First-principles data

Formula	Space group	Case	Functional	Remark	Result
YScO4	Cm	(010) surface, 7.1 Å film	vdW-DF3-opt1	doubtful: it includes the strain energy of another functional's geometry	surface energy 1.48 J/m2
Ti5AlSn2	I4/mcm	(101) facet, t_film = 11.5 Å	MGGAC	-	density of states within about 0.2 eV of the Fermi level 1.045 states/eV per atom
Ti2Pt	I4/mmm	(100) facet, t_film = 6.3 Å	PET-MAD-S 1.6 (machine-learned potential)	-	surface energy 2.32 J/m2
Ti4SiC2S	P-6m2	-	HSE06	-	calculated band gap 0.00 eV